DFT results

the gas-phase reaction WF6 + B(OH)(OSiH3)2 → W(OB(OSiH3)2)F5 + HF, second reactant: a molecular model of boron's hydroxyl; surface modeled: silica
functional: ωB97M-V//ωB97X-D3(BJ)
quantum tunnelling correction factor at 100 °C from the Eckart model for the highest transition state: 1.1
quantum tunnelling correction factor at 200 °C from the Eckart model for the highest transition state: 1.1
quantum tunnelling correction factor at 300 °C from the Eckart model for the highest transition state: 1
quantum tunnelling correction factor at 400 °C from the Eckart model for the highest transition state: 1